Computed values

* (100)-oriented tetragonal LaCuAl₃ surface (I4mm), d_slab = 10.6 Å: r2SCAN (remark: doubtful: it includes the strain energy of another functional's geometry) surface energy σ 1.36 J/m2